Simulation summary

Ba₂TaAs₃ (Cmcm)
functional: r2SCAN+rVV10
Vzz(Ba): 6.97 ×10²¹ V/m²
EFG asymmetry parameter η at the Ba site: 0.30
absolute value of eQV_zz/h at the barium nucleus: 39.8 MHz
highest nuclear quadrupole resonance frequency of barium: 20.2 MHz
Vzz(Ta): -12.8 ×10²¹ V/m²
EFG asymmetry parameter η at the Ta site: 0.92

Fe₂Ru₄GaAl (P4/mmm)
functional: r²SCAN
Vzz(Ru): 1.09 ×10²¹ V/m²
EFG asymmetry parameter η at the Ru site: 0.78
absolute value of eQV_zz/h at the ruthenium nucleus: 12.2 MHz
highest nuclear quadrupole resonance frequency of ruthenium: 3.33 MHz
Vzz(Ga): 0.35 ×10²¹ V/m²
EFG asymmetry parameter η at the Ga site: 0.46